{"formula": "Ge-I", "case": "interstitial iron (Fe_{i}), at the measured lattice, charge +1, spin 3/2, about C3v symmetry, nucleus: Ge with 4 Ge at 2.44 to 2.45 Å, 4.73 Å from the atom with the most spin, mean of 3 alike", "xc": "DFT-HSE06", "remark": "the isotropic part lacks core polarization", "isotropic ⁷³Ge hyperfine coupling a [MHz]": -1.18, "axial ⁷³Ge hyperfine coupling b (A∥ = a + 2b) [MHz]": -0.09}